When monoclinic Pd5Al6 (C2/m) is calculated with r2SCAN meta-GGA, the lattice constant a is 7.442 Å, the lattice constant b is 12.67 Å, the lattice constant c is 4.245 Å, the density is 7.009 g/cm³, the mean distance to the nearest neighbour is 2.585 Å and the β of the conventional cell is 124.8 °. When a neutral interstitial N atom in tetragonal YAg2Si2 (I4/mmm) (supercell size: 25 atoms, reference: pure elements) is calculated with MS-PBEl (remark: doubtful: it includes the strain energy of another functional's geometry), the formation energy is 0.86 eV. We ran HSE06 hybrid DFT on a Sn atom occupying an As lattice site in rhombohedral Rb4PtAs2 (R-3m) (substituted fraction x = 1/8) and found that its substitution energy is 1.01 eV. When monoclinic Li4SO3H4 (Pm) is calculated with r2SCAN meta-GGA, the volume is 9.4 Å³/atom. When a Cd atom occupying an In lattice site (site 3 of 5) in triclinic In5GaP2Sb4 (P1) (substituted fraction x = 1/10) is calculated with r2SCAN meta-GGA, the density of states within about 0.4 eV of the Fermi level is 0.176 states/eV per atom. When Al substituting for Ge (site 1 of 3) in Sr4SiGe3 (Pmm2) (1 in 12) is calculated with r2SCAN meta-GGA, the density of states within about 0.4 eV of the Fermi level is 0.313 states/eV per atom. We ran r2SCAN+rVV10 on CoPd2Ni9 (P4/mmm) and found that its density of states within about 0.4 eV of the Fermi level is 1.109 states/eV per atom, its spin polarisation near the Fermi level is -74.30 % and its largest spin moment on one atom is 2.115 μB. When the (11-20) surface of RbMgCrBr6 (P312) (10.0 Å film) is calculated with GGA-PBEsol, the largest spin moment on one atom is 2.860 μB.